First-principles data

| Crystal | Case | Theory | Remark | Length of the breaking Si-H bond in the transition state [Å] | abs(ν_imag) at the TS, rigid slab [cm^-1] | net adsorbate charge at the transition state from Bader analysis [e] | ZPE correction to Ea,fwd [eV] |
|---|---|---|---|---|---|---|---|
| elementary step SiH3Cl* → SiH2Cl* + H* on the Co/Si-terminated CoSi(100) surface precovered by 3.2 Me-amd nm⁻² | 1.56 nm² cell, Me-amd: N,N'-dimethylacetamidinate | rev-vdW-DF2 | the layer has a lower arrangement that the search missed; the surface itself rearranges; the layer rearranges into a higher form than its reference, and a lower one may exist | 2.58 | 445 | -0.42 | -0.07 |
| the reaction SiH4* → SiH3* + H* on Si-terminated tetragonal MoSi2(112) precovered with 6.5 I per nm² | 1.24 nm² cell | rev-vdW-DF2 | the layer has a lower arrangement that the search missed; the surface itself rearranges | 1.65 | 132 | -0.10 | -0.02 |